- RbAgZnCl4 [P21/m]: r2SCAN+rVV10 effective mass of electrons 0.42 m₀
- C8H4F3NO3 [Pnma]: r2SCAN+rVV10 effective mass of electrons 4.30 m₀
- YPO4 [Cmcm]: r2SCAN meta-GGA effective mass of electrons 2.40 m₀
- HS2IO8 [P2_1/c]: r2SCAN+rVV10 effective mass of electrons 3.50 m₀
- C12H8Br2CoN4 [Pnnm]: r2SCAN+rVV10 effective mass of electrons 20.00 m₀
- KMgVBr6 [C2/c]: r2SCAN+U+rVV10 effective mass of electrons 8.50 m₀
- C22H34N2Ni2O20 [P-1]: r2SCAN+rVV10 effective mass of electrons 9.90 m₀
- PuFr2Cl6 [P-3m1]: r2SCAN+rVV10 effective mass of electrons 39.00 m₀